| Compound | Space group | System | Method | H adsorption energy at an anion site [eV] |
|---|---|---|---|---|
| SrNdCoO4 | I4mm | (110) surface, on: anion, u: Co 1.7 | r²SCAN+U with 1.7 eV on Co | -1.70 |